A (11-20) slab of ordered In0.75Al0.25As (P3m1, No. 156) (4.2 Å thick film) was studied in HSE06, where its electron affinity χ equals 3.33 eV.